Computed values

formula; symmetry; functional; frequency of the lowest Γ-point optical mode (negative values denote imaginary frequencies) [cm-1]
V₄WIr₅; P4/mmm, tetragonal; PET-OMat-S (machine-learned potential); 49.45
K2AgNiBr6; R-3; r²SCAN; 10.15
Mg4Rh2SnGe; P-6m2; PET-OMat-S (machine-learned potential); 73.55
Fe₃B₂; P4/mbm, tetragonal; PET-OMat-S (machine-learned potential); 164.0